Ge:Sb (Fd-3m, [Sb] = 6.8×10²⁰ cm⁻³, 1.56% of Ge sites), periodic array of neutral dopants, at the undoped r2SCAN lattice, no spin-orbit coupling, conduction band edge taken at L
functional: LAK on r2SCAN geometries
remark: the same calculation in HSE06 missed its lab check
Burstein–Moss shift ΔE$_{BM}$ (undoped host, rigid bands, same electron concentration): 0.370 eV
electron effective mass from the plasma frequency (undoped host, rigid bands, same n): 0.180 m_0
rigid-band unscreened plasma energy of the pristine host at equal electron density: 2.29 eV

O_i in a-Ga-Zn-O (Ga:Zn = 5:1), charge 0, as a peroxide ion, with O bonded to Ga at 1.94 Å, Ga at 2.27 Å, and O bonded to Ga at 1.92 Å, Zn at 2.25 Å, Ga at 2.32 Å
functional: r2SCAN meta-GGA
remark: a learned potential made the glass
interatomic distance in the O–O bond: 1.467 Å
highest harmonic LVM wavenumber of the defect in a rigid host: 914 cm-1
Bader charge averaged over those O atoms: -0.71 e

substrate-free Hf$_{0.5}$Zr$_{0.5}$O$_2$ film 4 cation layers thick, cut parallel to the (001) plane of the monoclinic P21/c crystal, Hf and Zr in alternate planes, with 2 H2O taken up on each face per 27 Å² cell
functional: r2SCAN+rVV10
remark: not checked against measurements; sensitive to the arrangement of H
average bond length d$_{avg}$ of O coordinated to 2 metal atoms at the surface with higher E$_{vac}$: 2.04 Å
average Bader charge of O bonded to 2 cations at the surface with the higher vacuum level: -1.28 e
average bond length d$_{avg}$ of O coordinated to 3 metal atoms at the surface with higher E$_{vac}$: 2.10 Å
average Bader charge of O bonded to 3 cations at the surface with the higher vacuum level: -1.31 e
mean bond distance of OH bridging 2 cations on the side with the higher vacuum level: 2.19 Å
mean Bader charge on OH coordinated to 2 cations on the higher-vacuum-level side: -0.70 e

reaction Ti(NH3)(Cp)* → Ti(Cp)* + NH3* on N/Ti-terminated TiN(100)
functional: optB88-vdW//rev-vdW-DF2
remark: the same calculation in rev-vdW-DF2 missed its lab check; the saddle has no imaginary mode on a rigid slab
activation barrier relative to the adsorbed reactant: 0.46 eV

ordered GeSe$_{0.75}$S$_{0.25}$ (space group P$\bar{1}$), C interstitial (C$_{i}$), an ordered alloy, with the pure elements as reservoirs
functional: HSE06 hybrid DFT
remark: a lower state may be missing; not checked against measurements
formation energy ΔE$_f$ with the Fermi level at the center of the bandgap: 3.03 eV
favoured charge state with the Fermi energy at the middle of the band gap: -2 e
E$_{form}$ at the VBM (q = +2): 2.88 eV
E$_{form}$ at the VBM (q = 0): 3.44 eV
E$_{form}$ at the VBM (q = -2): 4.50 eV

Si(100)-(2×1) with the dangling bond of every dimer atom saturated by one H, Cl atom (in BCl2; bonded to B; one of 2 alike) of the adsorbed product of the step Si-H* + BCl3 → Si-BCl2* + HCl, coverage 0.85 per nm²
functional: HSE06 ΔSCF on r2SCAN+rVV10 geometries
remark: not checked against measurements; the product may have lower forms
Cl 2p3/2 binding energy minus that of Cl bonded to B in gaseous BCl$_3$: -2.16 eV

Al-substituting Mo at the [001] symmetric tilt Σ5 (310) grain boundary in CsCl-type NiAl, one solute atom per 0.78 nm²
functional: DFT (PBEsol)
remark: not checked against measurements
Rice-Wang change in work of separation per solute atom, solute left in its as-cleaved position (negative if embrittling): 0.34 eV

SiBr$_2$CH$_3$* dissociation to SiBrCH$_3$* + Br* over Si-terminated TiSi(210) (lattice constants b < c < a)
functional: r2SCAN+rVV10//rev-vdW-DF2
remark: not checked against measurements
Δ$_r$E for separately adsorbed species: 0.00 eV

Sb-doped SiGe (F-43m, 3.7×10²⁰ cm⁻³, 1.56% of Ge sites substituted), ordered alloy, periodic array of neutral dopants, at the undoped r2SCAN lattice, no spin-orbit coupling
functional: HSE06 on r2SCAN geometries
remark: not checked against measurements
E$_F$ − E$_C$ (undoped host with the same number of electrons in jellium): 0.156 eV

amorphous In-Ga-Zn oxide (In:Ga:Zn = 2:3:1), Zn atom (bonded to 5 O at 1.92 to 2.33 Å), defect-free, quenched sample 2
functional: r2SCAN meta-GGA
remark: such values missed their lab check; a learned potential made the glass
QCC C_Q for Zn-67: 27.6 MHz
electric field gradient asymmetry parameter: 0.67

non-polar Pbcn phase of ZrO$_2$ with 37.5% of the cations replaced by Sn, stress-free, one quasi-random Zr20Sn12O64 cell
functional: r2SCAN+rVV10
Bader charge of Sn (average): 2.61 e
Bader charge of Zr (average): 2.71 e
Bader charge of O (average): -1.33 e

amorphous ternary oxide containing indium and zinc in a mole ratio of 1 to 5, Zn atom (bonded to 4 O; 2.54 Å from the defect) at interstitial H (charge +1; as a hydroxyl; nearest metals Zn at 2.3 Å, Zn at 2.4 Å, Zn at 2.4 Å, Zn at 2.5 Å and Zn at 2.9 Å)
functional: r2SCAN meta-GGA
remark: such values missed their lab check; a learned potential made the glass; includes a lasting rearrangement of the glass
QCC C_Q for Zn-67: 18.0 MHz
electric field gradient asymmetry parameter: 0.36

the gas-phase dissociative ionization e⁻ + SiOCl2 → SiOCl + Cl⁺ + 2 e⁻
functional: r2SCAN-D4//ωB97X-D3(BJ)
remark: not checked against measurements
E$_{th}$ (thermochemical, 0 K): 17.26 eV

Ti in place of one N atom 0.8 Å below the N-terminated ε-TaN(10-11) surface, Ti relaxes off the site
functional: RPBE on rescaled rev-vdW-DF2 geometries
remark: the same calculation in rev-vdW-DF2 missed its lab check on pure metals
substitution energy (Ti taken from solid Ti, N returned to gaseous NH3 minus 3/2 H2): 1.54 eV

otherwise H-covered Si(001)-2×1, reaction SiH2Cl2(g) → SiH2Cl* + Cl* (dissociative adsorption; SiH2Cl goes to the Sn atom and Cl to the Si atom) at the two atoms of one dimer (bare Si and bare Sn), 2.36 nm² cell
functional: transition-state theory on HSE06-D3(BJ)//r2SCAN+rVV10
remark: r2SCAN+rVV10 missed its lab check on barriers; a barrierless path may exist
log10 of the number of barrier crossings per second per free site from the gas at 1 Torr, 400 °C: 1.8
log10 of the number of barrier crossings per second per free site from the gas at 1 Torr, 600 °C: 1.8
log10 of the number of barrier crossings per second per free site from the gas at 1 Torr, 800 °C: 1.8
log10 of the number of barrier crossings per second per free site from the gas at 1 Torr, 1000 °C: 1.8
log10(k/s⁻¹) from the adsorbed state at 400 °C: 9.0
log10(k/s⁻¹) from the adsorbed state at 600 °C: 9.7

amorphous 3:1:1 indium-gallium-zinc oxide, O atom (bonded to 2 In, 1 Ga and 1 Zn at 1.91 to 2.24 Å) (the lower in coupling of 2 such), defect-free, quenched sample 1
functional: r2SCAN meta-GGA
remark: such values missed their lab check; a learned potential made the glass; the sign means little, as η is near 1
C_Q(¹⁷O): -1.92 MHz
electric field gradient asymmetry parameter: 0.91

gas-phase dissociative electron attachment e⁻ + IrCp(CO)2 → IrCp(CO)⁻ + CO
functional: r2SCAN-D4//ωB97X-D3(BJ)
remark: not checked against measurements
E$_{th}$ (thermochemical, 0 K): 1.51 eV

gaseous Ga(NMe2), name: (dimethylamido)gallium
functional: binary-encounter-Bethe (BEB) theory on Hartree-Fock orbitals with an ωB97M-V threshold
remark: not checked against measurements
total electron impact ionisation cross-section at 8 eV: 0.0173 Å²
total electron impact ionisation cross-section at 10 eV: 0.689 Å²
total electron impact ionisation cross-section at 12 eV: 1.47 Å²
total electron impact ionisation cross-section at 15 eV: 2.63 Å²
total electron impact ionisation cross-section at 20 eV: 4.97 Å²
total electron impact ionisation cross-section at 30 eV: 8.25 Å²

SnO$_2$ (P42/mnm) with a substitutional sulfur concentration of 1.1×10²¹ cm⁻³ (2.08% of the oxygen positions), periodic array of neutral dopants, at the undoped r2SCAN lattice, site symmetry m, no spin-orbit coupling
functional: r2SCAN meta-GGA
remark: not checked against measurements; another form is close in energy, and other methods may prefer it; the valence band edge is ill-defined
computed mean energy of the S p level in the gap (above the valence band edge): 0.31 eV
computed bottom of the S p level in the gap (above the valence band edge): 0.27 eV
computed top of the S p level in the gap (above the valence band edge): 0.34 eV
in-gap S p-level filling: 100 %
share on S of the S p level in the gap: 45 %

gas-phase dissociation HfCp(OMe)3⁺ → Hf(OMe)3 + Cp⁺
functional: ωB97M-V//ωB97X-D3(BJ)
remark: not checked against measurements
E$_{diss}$ at 0 K: 4.47 eV

B substituted for Si at the (011) twin boundary in TiSi$_2$ (C54 structure), 0.88 solute atoms per nm², with a the shortest axis and c the longest
functional: PBEsol + Landauer transport
remark: the same calculation in r2SCAN missed its lab check on pure metals' clean boundaries; may not be converged
ΔRA relative to the clean boundary: -0.018 fΩ m²
ASR (area-specific resistance): 0.766 fΩ m²
average probability of electron reflection: 31.9 %
G/A (Landauer): 0.4162 ×10¹⁵ S/m²

bixbyite In$_2$O$_3$ (space group Ia$\bar{3}$), Ni-on-In substitution (Ni$_{In}$), S6-symmetric In site, charge +1, no free-carrier scattering, 1e20 defects/cm³, 300 K, relaxation-time approximation
functional: HSE06 (partly with r2SCAN force constants) + T-matrix and Boltzmann transport
remark: the same calculation in r2SCAN missed its lab check on dopants that give free carriers; the defect's scattering is probably a little low; the change in the bonds probably reaches beyond the atoms calculated
upper cutoff frequency for 50% of the cumulative phonon thermal conductivity: 1.5 THz
cutoff phonon mean free path for 50% accumulation of κ$_{lat}$: 120 nm

gaseous SeCl(OiPr), name: chloro(isopropoxo)selenium
functional: CCSD(T)//ωB97X-D3(BJ)
remark: not checked against measurements
vertical ionization energy: 8.81 eV
vertical first electron affinity: 0.04 eV
EA (adiabatic): 1.65 eV
E(neutral) − E(anion) at the anion's equilibrium geometry: 3.49 eV

clean Ge(001)-(2×1), reaction SiHCl3(g) → SiCl3* + H* (dissociative adsorption) at neighbouring atoms of two dimers in one row (bare Ge and bare Ge), 2.56 nm² cell
functional: r2SCAN+rVV10
remark: this method missed its lab check on barriers
energy barrier measured from the adsorbed state: 0.42 eV
TS energy vs. separated reactants: 0.00 eV
reverse reaction barrier: 1.55 eV
maximum uphill energy along the reaction pathway, from any state to any later one: 0.42 eV